DFT results

RPBE ΔSCF on r²SCAN+rVV10 geometries run on ruthenium (0001) bearing a complete H adlayer in the fcc positions, surface Ru atom (bonded to 3 H and 9 Ru, and to P of the adsorbate; 0.4 Å above the adsorbate-free surface's top heavy atom) beside intact adsorbed PCl3, θ = 0.99 nm⁻² (remark: its lab check passed, but had no case like this) finished: Ru 3d5/2 core-level binding energy relative to EF (calibrated against one experimental peak) = 280.00 eV, Ru 3d5/2 chemical shift referenced to the substrate's own Ru 3d5/2 line = 0.01 eV